Computed values

cubic diamond (C), complex formed by a Be substitutional and a B substitutional (BeC–BC), charge -1, atom: Be with 3 C at 1.60 Å and 1 B at 2.02 Å, part of the defect by PBEsol ΔSCF on r2SCAN geometries (remark: such values missed their lab check, which had only other elements; one k-point can split like atoms by about 0.3 eV) → ΔE_B(Be 1s) relative to Be_C (q = -2) 2.92 eV
GaN, complex formed by the Be interstitial and a Be dopant on a Ga site (Beᵢ–Be_{Ga}), charge +1, atom: Be with 4 N at 1.67 to 1.86 Å, 1 Be at 1.90 Å and 3 Ga at 2.31 to 2.41 Å, part of the defect by PBEsol ΔSCF on r2SCAN geometries (remark: such values missed their lab check, which had only other elements) → ΔE_B(Be 1s) relative to Be_Ga (q = -1) 1.78 eV